Computed values

r2SCAN+rVV10 predicts that lone Cu adatom on a suspended 1H-MoS2 sheet, one layer thick, where the three S columns around one ring are vacant (adsorbed state, 75-atom supercell of the sheet) has an absolute HOMO level on the vacuum scale, atom side of -5.62 eV and a LUMO energy referenced to vacuum at the atom-bearing face of -5.25 eV.

LAK + Boltzmann transport with a constant relaxation time gives Sn2Cu2Y (P4/nmm, #129) (crystal structure from r2SCAN) (remark: the same calculation in r2SCAN missed its lab check on Hall coefficients for a constant mean free path) an ordinary R_H (B ∥ a, B → 0, 295 K) of 2.13 ×10⁻¹⁰ m³/C, an initial slope dρ_H/dB of the ordinary Hall resistivity at 295 K for B ∥ c (negative if electron-like) of 1.36 ×10⁻¹⁰ m³/C and a directionally averaged low-field Hall coefficient R_0 at T = 295 K of 1.87 ×10⁻¹⁰ m³/C.

r2SCAN meta-GGA predicts that a Ga atom (neighbours O at 1.81, 1.85, 1.90 and 1.92 Å; nearest metal Ga at 2.73 Å; 4.51 Å from the defect) at an O vacancy (charge +1; the missing O was bonded to 1 In and 2 Ga; nearest metals In at 1.7 Å, Ga at 2.0 Å, Ga at 2.0 Å, Ga at 3.6 Å and Ga at 3.8 Å) in amorphous In-Ga-Zn oxide (In:Ga:Zn = 1:2:1) (remark: not checked against measurements; a learned potential made the glass; this method's Ga and In couplings were 30 to 70% too small in two measured radicals; the isotropic part lacks core polarization; this form is never the stable one in HSE06) has an A_iso(⁶⁹Ga) of 46.2 MHz, a smallest-magnitude principal value of the ⁶⁹Ga hyperfine tensor of 44.5 MHz, a principal ⁶⁹Ga hyperfine coupling constant of intermediate magnitude of 44.6 MHz and a gallium-69 principal hyperfine parameter A of largest magnitude of 49.4 MHz.

HSE06 hybrid DFT gives substitutional Pt adjacent to substitutional B in diamond cubic silicon (charge 0, spin 1/2, about C3v symmetry, nucleus: Si with 4 Si at 2.36 to 2.37 Å, 5.77 Å from the atom with the most spin, mean of 3 alike) (remark: the isotropic part lacks core polarization) a ²⁹Si a_iso of -5.69 MHz and an anisotropic ²⁹Si hyperfine constant b (A∥ = a + 2b) of -1.42 MHz.

transition-state theory on rev-vdW-DF2//r2SCAN+rVV10 predicts that the reaction pyridine → C5H4N* + H* (by C-H scission) on amorphous RuO2 film on Ru(0001) bearing 3.8 OH/nm² (model of the native oxide on Ru) (surface cell area 1.57 nm², p = 10 Pa) (remark: this method missed its lab check on sticking probabilities; includes a rearrangement of the surface; its electronic state is in doubt; one patch of a glass that a learned potential made; the product can fall back, so it assumes a further step that takes 1 s; with estimated vibrations) has a log₁₀ of the net reaction rate per surface site (s⁻¹) at 150 °C, side reactions ignored of -13.4, a log₁₀ of the net reaction rate per surface site (s⁻¹) at 250 °C, side reactions ignored of -12.1, a log₁₀ of the net reaction rate per surface site (s⁻¹) at 350 °C, side reactions ignored of -12.3 and a log₁₀ of the net reaction rate per surface site (s⁻¹) at 450 °C, side reactions ignored of -12.5.

harmonic transition-state theory on rev-vdW-DF2 gives dissociation of adsorbed SiI3CH2CHCH2 into adsorbed SiI2CH2CHCH2 and an adsorbed I atom on Si-terminated PtSi(011) (axes b < a < c) (remark: this method missed its lab check on barriers; the barrier may be too low, as DFT didn't follow the whole path) a log10 k_fwd (s⁻¹) at 200 °C of 9.2, a log10 k_fwd (s⁻¹) at 300 °C of 9.8, a log10 k_fwd (s⁻¹) at 400 °C of 10.2, a log10 of the reverse rate constant in s⁻¹ at 300 °C, per site at unit coverages of -2.9 and a log10 of the probability of reaction per surface impingement from the gas at 300 °C of 0.0.

r2SCAN meta-GGA predicts that migration of the Ta_{Ru}–Va_{Ru} pair in hcp ruthenium (P63/mmc, #194) (path: the lowest for long-range travel) has a diffusion barrier of 2.42 eV.

HISS gives amorphous oxide of indium, aluminum and zinc, metal atomic ratio 1:1:1 (remark: a learned potential made the glass; not checked against measurements; larger cells give narrower gaps) a theoretical band gap counting localised tail states as part of the bands of 3.72 eV.

r2SCAN+rVV10//rev-vdW-DF2 gives the decomposition of adsorbed cyclo[CH2CH2CH2CH2CH] to adsorbed cyclo[CH2CH2CH2CHCH] and adsorbed H on Si-terminated RhSi(011) (MnP structure type, cell axes b < a < c) (remark: the same calculation in rev-vdW-DF2 missed its lab check) an E_TS − E_IS, with the adsorbed reactant as initial state of 1.26 eV.

PBEsol + Boltzmann transport with a constant mean free path predicts that In2Au2Sr (Pnma, #62) (r2SCAN-relaxed structure, b < a < c) (remark: not checked against measurements) has an orbital contribution to the transverse MR ratio (3-axis avg., B·λ = 100 T·nm) of 5.8 %, an orbital contribution to the transverse MR ratio (3-axis avg., B·λ = 1000 T·nm) of 110 %, an orbital Δρ/ρ (B ∥ I, three-axis average, Bℓ = 100 T nm) of 2.9 % and an orbital Δρ/ρ (B ∥ I, three-axis average, Bℓ = 1000 T nm) of 37 %.

binary-encounter-Bethe (BEB) theory on Hartree-Fock orbitals with an ωB97M-V threshold predicts that gaseous SiF2(OEt) (name: ethoxodifluorosilicon) (remark: not checked against measurements) has a total ionisation cross section σ_ion for 70 eV electrons of 10.2 Å², a total ionisation cross section σ_ion for 100 eV electrons of 10.4 Å², a total ionisation cross section σ_ion for 200 eV electrons of 8.93 Å², a total ionisation cross section σ_ion for 500 eV electrons of 5.57 Å² and a total ionisation cross section σ_ion for 1000 eV electrons of 3.47 Å².

ωB97M-V/SMD//B3LYP-D4 with no outer waters predicts that the aqueous equilibrium [Fe(C2H9N2)(OH)(H2O)4]³⁺ + C2H8N2 ⇌ [Fe(C2H8N2)2(H2O)2]³⁺ + 3 H2O (ligand, in any protonation state: ethylenediamine) (remark: this method missed its lab check; the method's mean absolute error on like measurements is 8.1 log units) has a lg K for complex formation at 25 °C of 10.9 and a standard Gibbs free energy of reaction at 25 °C of -62.1 kJ/mol.

harmonic transition-state theory on r2SCAN+rVV10//rev-vdW-DF2 gives the reaction Mo((CH3)3CN)* → Mo(CH3C(CH2)(CH3)N)* + H* on Mo/N-terminated β-Mo2N(001) (remark: the same calculation in rev-vdW-DF2 missed its lab check on barriers; the program warned about an electronic state) a log10 k_fwd (s⁻¹) at 200 °C of 3.9, a log10 k_fwd (s⁻¹) at 300 °C of 5.4 and a log10 k_fwd (s⁻¹) at 400 °C of 6.4.

HSE06 hybrid DFT gives Mn on Si's site in 4H-SiC (P63mc) (4H polytype, charge 0, spin 3/2, on the hexagonal site of Si, about C3v symmetry, nucleus: Si with 4 C at 1.85 to 1.89 Å, 3.09 Å from the atom with the most spin, mean of 3 alike) (remark: may be spin-contaminated; the isotropic part lacks core polarization) a smallest-magnitude principal value of the ²⁹Si hyperfine tensor of -2.35 MHz, an intermediate-magnitude principal value of the ²⁹Si hyperfine tensor of -2.73 MHz and a ²⁹Si A-tensor eigenvalue of greatest magnitude of -4.12 MHz.

r2SCAN meta-GGA gives the 14 O atoms (those within 4 Å of the defect) at an O vacancy (charge 0; the missing O was bonded to 1 In, 1 Ga and 2 Zn; nearest metals Ga at 1.5 Å, Zn at 1.7 Å, In at 2.3 Å, Zn at 2.6 Å and Zn at 3.3 Å) in glassy InGaZnO4 (remark: not checked against measurements; a learned potential made the glass) an average O 1s XPS binding-energy shift (initial-state approximation, referenced to the same atoms without the defect) of 0.00 eV.

r2SCAN meta-GGA gives substitutional C on the O site adjacent to substitutional C on the O site in HZO (HfZrO4) (Pc, #7) (polar orthorhombic phase, Hf and Zr in alternate (001) planes, charge 0, at a 4-fold site of O, C1 symmetry, local vibrational mode: the only one, mainly a stretch of C-C) (remark: its lab check passed, but had no case like this) a harmonic vibrational frequency shift on substituting ¹³C for both ¹²C atoms of the defect of -55.1 cm^-1.

DFT (PBEsol) gives amorphous VSi2 (melt-quenched) (remark: not fully relaxed; a learned potential made the glass) a density of states at the Fermi level of 0.60 states/(eV atom) and an energy above the P6222 crystal of 0.384 eV/atom.

ωB97M-V//r2SCAN+rVV10 gives the etch step (*Ge)2(*GeCl)GeCl + HCl(g) → (*Ge)(*GeCl)GeCl2 + *GeH (HCl breaking the Ge-Ge back bond) on Ge(100)-(2×1), with one Cl on each dimer atom (1.28 nm² cell) (remark: r2SCAN+rVV10 missed its lab check on barriers) a barrier height measured from the adsorbed state of 1.79 eV, a transition-state energy vs. reactants at infinite separation of 1.64 eV, an activation barrier in the reverse direction of 1.32 eV and an overall barrier (largest rise from any state to a later one) of 1.79 eV.

HSE06 on r2SCAN+rVV10 geometries gives P42/nmc ZrO2 containing 3.12 cation% Gd, 3.12 cation% Ga and compensating vacancies on 1.56% of O sites (fully relaxed, single Zr30GdGaO63 SQS) (remark: the same calculation in r2SCAN+rVV10 missed its lab check) an energy difference from the polar Pca2_1 phase, E − E(Pca2_1) of -2.3 meV per formula unit.

ωB97X-D3(BJ) predicts that gaseous ZrPhCl3 (name: trichloro(phenyl)zirconium) has a zero-point vibrational energy (ZPVE) of 2.573 eV.

transition-state theory on ωB97M-V//r2SCAN+rVV10 gives the reaction Mo(CO)6 → Mo(CO)5* + CO at a full inhibitor layer of butanoic acid (bound by nPrCOOH + OH* → C4H7O2* + H2O; 3.4 per nm²), less one molecule per cell, on a-SiO2 with a surface OH coverage of 4.1 per nm² (surface cell area 1.45 nm², p = 10 Pa) (remark: not checked against measurements; one patch of a glass that a learned potential made; the slab has a lower form; with estimated vibrations) a base-10 logarithm of the unimolecular rate constant from the adsorbed state in s⁻¹ at 250 °C of -0.3.

TASK predicts that an O vacancy with added N near the interface of monoclinic HfO2(001) on amorphous SiO2 (within monoclinic HfO2, 0.2 Å away from interface no. 1) (remark: one site in one model; a metastable level in HSE06; the same calculation in HSE06 missed its lab check) has an E(0/-1) − E_v, m-HfO2 of 1.56 eV.

r2SCAN+rVV10 gives the band of the antisymmetric Mo-Cl stretch of Cl bonded to Mo (mixed with the skeletal bend at Mo bonded to four Cl and N; one mode per cell) at the reacting site before the step N-MoCl4* + NH3 → N-MoCl3(NH2)* + HCl (earlier: MoCl5 binds at N-H and loses Cl as HCl; one surface proton had also moved) on β-Si3N4(0001) with 6.0 NH2 and 6.0 NH per nm² (1.5 nm² cell) (remark: such values missed their lab check in r2SCAN+rVV10; less sure, as it couples to atoms that were held) a band position (harmonic approximation) of 377 cm^-1 and a harmonic frequency with H replaced by D of 376 cm^-1.

r2SCAN meta-GGA predicts that W at the Σ11 (332)[1-10] symmetric tilt grain boundary in bcc Mo (ground-state solute position, one solute per 0.93 nm² of boundary) has a distance from the W solute to the nearest Mo atom of 2.72 Å, a Bader charge of solute W of -0.17 e and an atomic volume of the W solute (Voronoi) of 15.8 Å^3.

RPBE gives Rh_2/F-TiN(111) (full F layer on the next N sites) (lowest-energy structure found, surface reactions included) (remark: the same calculation in r2SCAN+rVV10 missed its lab check; it reacts with the surface, and a lower structure may well be missing; an idealized termination) a binding energy per atom relative to isolated adatoms (positive = bound) of 1.12 eV, an excess energy per atom relative to the bulk metal of 2.28 eV and an average binding energy per atom of the supported cluster, free-atom reference (positive = bound) of 2.71 eV.

HISS predicts that the •Si≡Si3 defect near the SiO2/Si(001) interface (located in Si, interface 2 at a distance of 0.8 Å) (remark: one site in one model; one charge is only metastable; the same calculation in HSE06 failed its lab check) has a +1/0 CTL with respect to the VBM of Si of -0.03 eV.

CCSD(T)//ωB97X-D3(BJ) gives the gas-phase ion-pair formation e⁻ + SnOBr → SnO⁺ + Br⁻ + e⁻ (remark: not checked against measurements) a thermochemical threshold at 0 K of 7.66 eV.

ωB97M-V/SMD//B3LYP-D4 with no outer waters predicts that the aqueous conversion of [Ge(C3H2O4)2(H2O)2] (octahedral, singlet, ligand bound by 4 carboxyl O) to [Ge(C3H2O4)(C3H3O4)(OH)(H2O)2] (octahedral, singlet, ligand bound by 3 carboxyl O, protonated at carboxyl O) (balanced by liquid water; ligand, in any protonation state: malonate) (remark: not checked against measurements) has a standard Gibbs free energy change at 25 °C of 6.9 kJ/mol.

rev-vdW-DF2 gives the Si-precovered (2.6 adatoms/nm²) mixed Ni/Si termination of NiSi(111) with one H adatom added (cell cross-section 1.16 nm^2) a minimum bond length from adsorbed-species hydrogen to surface silicon of 1.50 Å.

r2SCAN+rVV10 predicts that an antiparallel bilayer of ZrSe2 on GaSe with its upper layer shifted 5/6 of the cell's long diagonal from AbbA AcB stacking (sites lettered from the bottom, anions in capitals, strained to a common lattice, AbbA BaC is at 1/3) (remark: not checked against measurements) has an energy with respect to the AbbA BaC stacking configuration of 34.72 meV per unit cell, a d_int (distance between the layers' facing atomic planes) of 3.533 Å and a change in electrostatic potential from the bottom vacuum to the top vacuum of -125.0 mV.

RPBE gives Ti (hcp) bicrystal with a (11-26) symmetric tilt boundary, rotation axis [1-100] (remark: the same calculation in r2SCAN missed its lab check; a lower structure may exist; may depend on the cell's size) an interfacial energy of the grain boundary of 0.693 J/m^2.

rev-vdW-DF2 on r2SCAN+rVV10 geometries predicts that one HCl molecule in methylated silica glass (SiCOH) with three Si atoms for every two methyl groups (simulation cell Si27C18O45H54) (remark: not checked against measurements; the glass is a bond-switching model; in some cells one of the path's saddles is unconfirmed, so the barrier may be too low, or a lower path may be missing, or the top is approximate, as no saddle converged, or what the saddle joins is unconfirmed) has a median percolation barrier for permeation through 5 glass cells, each measured from the free gas of 0.15 eV and a median diffusion barrier over 5 cells (highest point on the lowest-barrier path through the glass, relative to the lowest-energy site) of 0.56 eV.